Calculated properties

- bilayer of MoSiGeN4 (N-Si-N-Mo-N-Ge-N from the bottom) on MoSi2N4 midway between AbBcBbA BaAcAaB and AbBcBbA CbBaBbC stacking, stacking listed bottom to top, anions in uppercase, layers strained to a common in-plane lattice constant: rev-vdW-DF2 (remark: not checked against measurements) energy relative to AbBcBbA BaAcAaB stacking 34.79 meV per unit cell, interlayer spacing between the facing atomic planes 3.087 Å, electrostatic potential step (vacuum above minus below) -572.8 mV